{"formula": "Bi2 Br1 O4 Tm1", "sg": "P4/mmm", "case": "-1.5% biaxial strain in the (001) plane", "xc": "DFT-r2SCAN", "density of states N(E) averaged over approximately E_F ± 0.2 eV [states/eV per atom]": 0.643, "spin polarization near the Fermi level [%]": -100, "highest spin magnetic moment among all atomic sites [μ_B]": 1.918, "strain energy [meV atom⁻¹]": 5.922, "mean in-plane normal stress in the tension-positive convention [GPa]": -3.791}
{"formula": "Fe2 Mn1 Sn3", "sg": "Cmmm", "xc": "DFT-PBEsol", "calculated E_g [eV]": 0.0}
{"formula": "Ag1 Cu3 Hg2", "sg": "P-3m1", "xc": "DFT-PBEsol", "bulk modulus [GPa]": 127}
{"formula": "As1 B5 N2 P2", "sg": "I-4m2", "case": "-3% uniaxial strain along [001], other dimensions held", "xc": "DFT-r2SCAN", "calculated E_g [eV]": 0.4}
{"formula": "Cr3Si-type Mo3Sn", "xc": "DFT (LDA)", "ΔH_f [eV/atom]": 0.0}
{"formula": "Al1 B1 P2", "sg": "R3m", "case": "at 4.5 GPa", "xc": "DFT-HSE06", "calculated E_g (direct) [eV]": 2.520}
{"formula": "ordered In0.5Ga0.5S", "sg": "R3m", "case": "-0.5% uniaxial strain along [0001]", "xc": "PET-OMat-S+D3(BJ) (machine-learned potential)", "average volume per atom [Å3/atom]": 24}
{"formula": "Mg5 O6 Zn1", "sg": "P-6m2", "case": "-1% biaxial strain in the (11-20) plane", "xc": "DFT-HSE06", "calculated E_g [eV]": 4.4}